r2SCAN meta-GGA predicts that Zn in solid solution in Nb (Im-3m, No. 229) (remark: this method missed its lab check) has an equilibrium activation energy of diffusion as an interstitial, from its most stable site of 2.96 eV.

optB86b-vdW on r2SCAN geometries gives Na in solid solution in NbC (Fm-3m, No. 225) (rich limits from the elemental reference phases or the onset of spontaneous vacancy formation, neglecting secondary compound phases) (remark: not checked against measurements; this route is in doubt) an equilibrium activation energy of diffusion as an interstitial, from its most stable site (Nb-rich) of 8.14 eV and an equilibrium activation energy of diffusion as an interstitial, from its most stable site (C-rich) of 8.27 eV.

PBEsol on r2SCAN geometries gives Ta in solid solution in VN (P-6m2, No. 187) (rich limits from the elemental reference phases or the onset of spontaneous vacancy formation, neglecting secondary compound phases) (remark: not checked against measurements; this route is in doubt) an equilibrium activation energy of diffusion as an interstitial, from its most stable site (V-rich) of 12.80 eV and an equilibrium activation energy of diffusion as an interstitial, from its most stable site (N-rich) of 15.55 eV.

r2SCAN meta-GGA gives Be in solid solution in TiSi2 (Cmcm, No. 63) (rich limits from the elemental reference phases or the onset of spontaneous vacancy formation, neglecting secondary compound phases) (remark: not checked against measurements) an equilibrium activation energy of diffusion as an interstitial, from its most stable site (Ti-rich) of 4.87 eV and an equilibrium activation energy of diffusion as an interstitial, from its most stable site (Si-rich) of 4.16 eV.

RPBE on r2SCAN geometries gives Ga in solid solution in NbN (P-6m2, No. 187) (rich limits from the elemental reference phases or the onset of spontaneous vacancy formation, neglecting secondary compound phases) (remark: not checked against measurements) an equilibrium activation energy of diffusion as an interstitial, from its most stable site (Nb-rich) of 7.53 eV and an equilibrium activation energy of diffusion as an interstitial, from its most stable site (N-rich) of 9.44 eV.

optB86b-vdW on r2SCAN geometries gives Na in solid solution in IrSi (Pnma, No. 62) (rich limits from the elemental reference phases or the onset of spontaneous vacancy formation, neglecting secondary compound phases) (remark: not checked against measurements) an equilibrium activation energy of diffusion as an interstitial, from its most stable site (Ir-rich) of 2.65 eV and an equilibrium activation energy of diffusion as an interstitial, from its most stable site (Si-rich) of 3.94 eV.

r2SCAN meta-GGA predicts that Au in solid solution in MoN (Pnma, No. 62) (rich limits from the elemental reference phases or the onset of spontaneous vacancy formation, neglecting secondary compound phases) (remark: not checked against measurements; the perfect host can distort, which makes this less sure; this route is in doubt) has an equilibrium activation energy of diffusion as an interstitial, from its most stable site (Mo-rich) of 7.80 eV and an equilibrium activation energy of diffusion as an interstitial, from its most stable site (N-rich) of 8.83 eV.

optB86b-vdW on r2SCAN geometries predicts that Sn in solid solution in Mo2C (Pbcn, No. 60) (rich limits from the elemental reference phases or the onset of spontaneous vacancy formation, neglecting secondary compound phases) (remark: not checked against measurements) has an equilibrium activation energy of diffusion as an interstitial, from its most stable site (Mo-rich) of 4.95 eV and an equilibrium activation energy of diffusion as an interstitial, from its most stable site (C-rich) of 5.23 eV.